Computed values

compound; space group; case; functional; remark; result
orthorhombic BaThBr6; #51; barium on the thorium site; DD-RSH-CAM; further charges may be stable; "transition level above valence band (-1/-2) 1.10 eV; transition level below conduction band (-1/-2) 3.97 eV"
tetragonal Ag2InGaS4; #82; indium on the silver site, at (0, 0, 0), Wyckoff 2a; r²SCAN with HSE06 band edges; -; "unpaired electrons (charge +2) 0.00; unpaired electrons (charge +1) 1; unpaired electrons (charge 0) 0.00"
HfSe2S; P21/m; (100) surface, ending in Se over S; r²SCAN+rVV10; -; "filled surface states above valence top 0.16 eV; tensile surface stress averaged over directions -0.2 N/m"
monoclinic CuMg2V2O8(001) surface; #14; O (out of VO) termination above O, V (out of VO) and Mg; r²SCAN; -; moment within spheres of topmost atoms (Cu) 0.60 μB